Computed values

Within detailed balance with unit sticking on RPBE//rev-vdW-DF2, CF3C(O)CCOH on the (100) surface of rhodium (remark: the same calculation in rev-vdW-DF2 missed its lab check on binding energies) is found to have a log10 of the rate constant for desorption in s⁻¹ at 200 °C of -9.7, a log10 of the rate constant for desorption in s⁻¹ at 300 °C of -4.5 and a log10 of the rate constant for desorption in s⁻¹ at 400 °C of -0.9.
Within detailed balance with unit sticking on RPBE//rev-vdW-DF2, CH3CHCH2 adsorbed on η2-CuAl(001) terminated by Al and Cu (axes b < c < a) (remark: the same calculation in rev-vdW-DF2 missed its lab check on binding energies) is found to have a log10 of the rate constant for desorption in s⁻¹ at 200 °C of 12.0, a log10 of the rate constant for desorption in s⁻¹ at 300 °C of 12.9 and a log10 of the rate constant for desorption in s⁻¹ at 400 °C of 13.6.
AlBrI2 on Al-terminated D0₂₃-ZrAl3(110) was studied in detailed balance with unit sticking on optB88-vdW//rev-vdW-DF2 (remark: the same calculation in rev-vdW-DF2 missed its lab check on binding energies; some starts fell apart, so it may be short-lived), where its log10 of the rate constant for desorption in s⁻¹ at 200 °C equals -8.6, its log10 of the rate constant for desorption in s⁻¹ at 300 °C equals -4.2 and its log10 of the rate constant for desorption in s⁻¹ at 400 °C equals -1.0.
Within detailed balance with unit sticking on r2SCAN+rVV10//rev-vdW-DF2, CO2 adsorbed on Al/Ru-terminated RuAl(110) (remark: the same calculation in rev-vdW-DF2 missed its lab check on binding energies; the slab's lower magnetic state isn't used) is found to have a log10 of the rate constant for desorption in s⁻¹ at 200 °C of 7.4, a log10 of the rate constant for desorption in s⁻¹ at 300 °C of 8.9 and a log10 of the rate constant for desorption in s⁻¹ at 400 °C of 9.8.
Within detailed balance with unit sticking on r2SCAN+rVV10//rev-vdW-DF2, HF on the (100) surface of iridium (remark: the same calculation in rev-vdW-DF2 missed its lab check on binding energies) is found to have a log10 of the rate constant for desorption in s⁻¹ at 200 °C of 10.4, a log10 of the rate constant for desorption in s⁻¹ at 300 °C of 10.7 and a log10 of the rate constant for desorption in s⁻¹ at 400 °C of 10.9.
SiBr3I adsorbed on Si-terminated HfSi(210) (axes b < c < a) was studied in detailed balance with unit sticking on optB88-vdW//rev-vdW-DF2 (remark: the same calculation in rev-vdW-DF2 missed its lab check on binding energies; an adsorbate has partly split; a pose with a barely broken bond is lower; some starts fell apart, so it may be short-lived), where its log10 of the rate constant for desorption in s⁻¹ at 200 °C equals -11.8, its log10 of the rate constant for desorption in s⁻¹ at 300 °C equals -7.0 and its log10 of the rate constant for desorption in s⁻¹ at 400 °C equals -3.7.
Within detailed balance with unit sticking on optB88-vdW//rev-vdW-DF2, cyclo[CH(SiI3)CHCHCHCH] adsorbate on the Si/Ti-terminated (131) surface of C54-phase TiSi2 (axis setting a < b < c) (remark: the same calculation in rev-vdW-DF2 missed its lab check on binding energies; some starts fell apart, so it may be short-lived) is found to have a log10 of the rate constant for desorption in s⁻¹ at 200 °C of -6.0, a log10 of the rate constant for desorption in s⁻¹ at 300 °C of -1.6 and a log10 of the rate constant for desorption in s⁻¹ at 400 °C of 1.4.
NiCp2 adsorbed on Al-terminated Ni2Al3(10-11) was studied in detailed balance with unit sticking on r2SCAN+rVV10//rev-vdW-DF2 (remark: the same calculation in rev-vdW-DF2 missed its lab check on binding energies), where its log10 of the rate constant for desorption in s⁻¹ at 200 °C equals 1.6, its log10 of the rate constant for desorption in s⁻¹ at 300 °C equals 4.5 and its log10 of the rate constant for desorption in s⁻¹ at 400 °C equals 6.5.
W(C6H6)2 on the (110) surface of tungsten was studied in detailed balance with unit sticking on optB88-vdW//rev-vdW-DF2 (remark: the same calculation in rev-vdW-DF2 missed its lab check on binding energies), where its log10 of the rate constant for desorption in s⁻¹ at 200 °C equals -2.2 and its log10 of the rate constant for desorption in s⁻¹ at 300 °C equals 1.0.
adsorbed Al(CH3)Cl2 on Al-terminated NiAl(100) was studied in detailed balance with unit sticking on rev-vdW-DF2 (remark: this method missed its lab check on binding energies), where its log10 of the rate constant for desorption in s⁻¹ at 200 °C equals -9.4, its log10 of the rate constant for desorption in s⁻¹ at 300 °C equals -4.8 and its log10 of the rate constant for desorption in s⁻¹ at 400 °C equals -1.6.
Within detailed balance with unit sticking on r2SCAN+rVV10//rev-vdW-DF2, the NiI2 adsorbate on a Ni/Si-terminated NiSi(010) slab (bulk axes b < a < c) (remark: the same calculation in rev-vdW-DF2 missed its lab check on binding energies) is found to have a log10 of the rate constant for desorption in s⁻¹ at 200 °C of -27.8, a log10 of the rate constant for desorption in s⁻¹ at 300 °C of -19.9 and a log10 of the rate constant for desorption in s⁻¹ at 400 °C of -14.4.
Within detailed balance with unit sticking on optB88-vdW//rev-vdW-DF2, SiHCl3 adsorbed on Si-terminated ZrSi2(021) (c < a < b) (remark: the same calculation in rev-vdW-DF2 missed its lab check on binding energies) is found to have a log10 of the rate constant for desorption in s⁻¹ at 200 °C of 11.4, a log10 of the rate constant for desorption in s⁻¹ at 300 °C of 12.1 and a log10 of the rate constant for desorption in s⁻¹ at 400 °C of 12.6.